Simulation summary

Within DFT (LDA), Cd1 Se2 Te2 Zn3 (space group Amm2, no. 38) is found to have a highest Gamma-point phonon wavenumber of the calculated cell of 202.5 1/cm.

Within PET-MAD-S 1.6 (machine-learned potential), As2 Sc1 Si2 Zr1 (space group P4mm, no. 99) is found to have a highest Gamma-point phonon wavenumber of the calculated cell of 303.9 1/cm.

Within DFT (r2SCAN), Rb$_{3}$KCu$_{4}$O$_{4}$ (rubidium potassium copper oxide) (space group Imm2, no. 44) is found to have a highest Gamma-point phonon wavenumber of the calculated cell of 628.7 1/cm and an energy relative to the composition-weighted average of KCuO and RbCuO in their Cmcm forms of 4.226 meV/atom.

Within r2SCAN+D3(BJ), Ba1 O10 Si2 Sr5 (space group Fmm2, no. 42) is found to have a highest Gamma-point phonon wavenumber of the calculated cell of 945.4 1/cm and an energy relative to the composition-weighted average of Ba$_{3}$SiO$_{5}$ and Sr$_{3}$SiO$_{5}$ in their I4/mcm forms of 24.55 meV/atom.

Al3GaN4 (space group Pm-3m) was studied in DFT (r2SCAN), where its highest Gamma-point phonon wavenumber of the calculated cell equals 710.3 1/cm and its energy relative to the composition-weighted average of AlN and GaN in their Fm$\bar{3}$m forms equals 32.98 meV/atom.

Within r2SCAN+D3(BJ)-ATM, CsRbHBr (space group R3m) is found to have a highest Gamma-point phonon wavenumber of the calculated cell of 546.0 1/cm.

manganese(III) fluoride (space group Pm$\bar{3}$m, no. 221) was studied in MACE-MPA-0 (machine-learned potential), where its highest Gamma-point phonon wavenumber of the calculated cell equals 351.3 1/cm.

Within PET-MAD-S 1.6+D3(BJ) (machine-learned potential), O5 Ra3 S1 Sr3 (space group Cm, no. 8) is found to have a highest Gamma-point phonon wavenumber of the calculated cell of 401.8 1/cm and an energy relative to the composition-weighted average of RaSrS$_{2}$ and RaSrO$_{2}$ in their R$\bar{3}$m forms of 32.66 meV/atom.